Simulation summary

C$_{9}$H$_{12}$ClN [P$\bar{1}$, #2] | r2SCAN+rVV10 | Bader volume averaged over C sites: 10.9 Å3 | Bader volume averaged over H sites: 6.1 Å3 | Bader volume averaged over N sites: 10.8 Å3 | Bader volume averaged over Cl sites: 33.6 Å3
SrPt3Au2 [P6/mmm] | r2SCAN | Bader volume averaged over Sr sites: 17.6 Å3 | Bader volume averaged over Pt sites: 20.6 Å3 | Bader volume averaged over Au sites: 19.2 Å3
Er(NO3)3 [P21/c] | r2SCAN+rVV10 | Bader volume averaged over Er sites: 12.0 Å3 | Bader volume averaged over N sites: 5.6 Å3 | Bader volume averaged over O sites: 13.9 Å3
La$_{2}$Ir$_{3}$PdSn$_{4}$ [P$\bar{4}$m2, #115] | r2SCAN | Bader volume averaged over La sites: 22.5 Å3 | Bader volume averaged over Ir sites: 26.0 Å3 | Bader volume averaged over Pd sites: 20.9 Å3 | Bader volume averaged over Sn sites: 19.6 Å3
Hf$_{2}$Co$_{3}$Sn$_{2}$ [R3m, #160] | r2SCAN | Bader volume averaged over Hf sites: 14.2 Å3 | Bader volume averaged over Co sites: 15.1 Å3 | Bader volume averaged over Sn sites: 21.0 Å3
Ti$_{2}$W$_{4}$Al$_{3}$C$_{3}$ [C2/c, #15] | r2SCAN | Bader volume averaged over Ti sites: 9.4 Å3 | Bader volume averaged over W sites: 17.7 Å3 | Bader volume averaged over Al sites: 13.3 Å3 | Bader volume averaged over C sites: 9.8 Å3
LaNiCuGa$_{2}$ [P4/nmm, #129] | r2SCAN | Bader volume averaged over La sites: 21.4 Å3 | Bader volume averaged over Ni sites: 16.8 Å3 | Bader volume averaged over Cu sites: 16.2 Å3 | Bader volume averaged over Ga sites: 17.4 Å3
Ga$_{2}$ZrI$_{6}$ [R$\bar{3}$, #148] | r2SCAN+rVV10 | Bader volume averaged over Ga sites: 22.7 Å3 | Bader volume averaged over Zr sites: 14.6 Å3 | Bader volume averaged over I sites: 46.2 Å3
Na2TaVSe4 [P-6m2] | r2SCAN | Bader volume averaged over Na sites: 9.1 Å3 | Bader volume averaged over Ta sites: 15.2 Å3 | Bader volume averaged over V sites: 11.1 Å3 | Bader volume averaged over Se sites: 29.2 Å3
Cs$_{3}$Ge$_{2}$Br$_{7}$ [I4/mmm, #139] | r2SCAN+rVV10 | Bader volume averaged over Cs sites: 39.3 Å3 | Bader volume averaged over Ge sites: 16.8 Å3 | Bader volume averaged over Br sites: 38.4 Å3
Ta$_{2}$PtTe$_{6}$ [C2/m, #12] | r2SCAN+rVV10 | Bader volume averaged over Pt sites: 23.3 Å3 | Bader volume averaged over Ta sites: 15.3 Å3 | Bader volume averaged over Te sites: 32.2 Å3
D023 MnPd$_{3}$ | r2SCAN | Bader volume averaged over Mn sites: 10.8 Å3 | Bader volume averaged over Pd sites: 16.2 Å3
LaHfNi$_{4}$Al$_{2}$ [P$\bar{6}$m2, #187] | r2SCAN | Bader volume averaged over La sites: 22.6 Å3 | Bader volume averaged over Hf sites: 13.7 Å3 | Bader volume averaged over Ni sites: 18.9 Å3 | Bader volume averaged over Al sites: 8.9 Å3
Pb$_{5}$CdBr$_{12}$ [C2/m, #12] | r2SCAN+rVV10 | Bader volume averaged over Pb sites: 25.3 Å3 | Bader volume averaged over Cd sites: 17.3 Å3 | Bader volume averaged over Br sites: 38.5 Å3
Zr3C2 [R-3m] | r2SCAN | Bader volume averaged over Zr sites: 16.3 Å3 | Bader volume averaged over C sites: 14.9 Å3
RbAuNpS3 [Cmcm] | r2SCAN+rVV10 | Bader volume averaged over Rb sites: 26.7 Å3 | Bader volume averaged over Au sites: 22.3 Å3 | Bader volume averaged over Np sites: 18.8 Å3 | Bader volume averaged over S sites: 28.1 Å3
La$_{4}$GeAs$_{2}$Te [P2/m, #10] | r2SCAN+rVV10 | Bader volume averaged over La sites: 23.7 Å3 | Bader volume averaged over Ge sites: 38.1 Å3 | Bader volume averaged over As sites: 36.2 Å3 | Bader volume averaged over Te sites: 41.0 Å3
YPS4 [C2/m] | r2SCAN+rVV10 | Bader volume averaged over Y sites: 15.0 Å3 | Bader volume averaged over P sites: 10.2 Å3 | Bader volume averaged over S sites: 30.9 Å3
Sr3CoNbO7 [Cm] | r2SCAN+U | Bader volume averaged over Sr sites: 16.6 Å3 | Bader volume averaged over Co sites: 7.7 Å3 | Bader volume averaged over Nb sites: 8.6 Å3 | Bader volume averaged over O sites: 13.9 Å3
C24H20AlCl4P [I-4, No. 82] | r2SCAN+rVV10 | Bader volume averaged over Al sites: 4.5 Å3 | Bader volume averaged over C sites: 11.7 Å3 | Bader volume averaged over P sites: 6.2 Å3 | Bader volume averaged over H sites: 6.3 Å3 | Bader volume averaged over Cl sites: 34.8 Å3
Y$_{2}$ScCBi [P4/mmm, #123] | r2SCAN | Bader volume averaged over Y sites: 16.9 Å3 | Bader volume averaged over Sc sites: 13.3 Å3 | Bader volume averaged over C sites: 19.6 Å3 | Bader volume averaged over Bi sites: 44.5 Å3
Y$_{3}$Ni$_{2}$Sn$_{2}$ [Immm, #71] | r2SCAN | Bader volume averaged over Y sites: 17.3 Å3 | Bader volume averaged over Ni sites: 20.7 Å3 | Bader volume averaged over Sn sites: 35.2 Å3
La$_{3}$Nb$_{2}$P$_{2}$N$_{4}$ [I4/mmm, #139] | r2SCAN | Bader volume averaged over La sites: 19.3 Å3 | Bader volume averaged over Nb sites: 12.6 Å3 | Bader volume averaged over P sites: 26.9 Å3 | Bader volume averaged over N sites: 13.6 Å3
AgAl3As2Se2 [P-4m2] | r2SCAN | Bader volume averaged over Ag sites: 23.6 Å3 | Bader volume averaged over Al sites: 7.1 Å3 | Bader volume averaged over As sites: 38.1 Å3 | Bader volume averaged over Se sites: 34.7 Å3